| formula | space group | case | method | net magnetic moment [μB per atom] |
|---|---|---|---|---|
| Cu$_{2}$Ti$_{2}$Co | No. 164 | - | r2SCAN | 0.34 |
| Ni$_{2}$PtMnN | No. 123 | spins up-up-down | WC | 0.30 |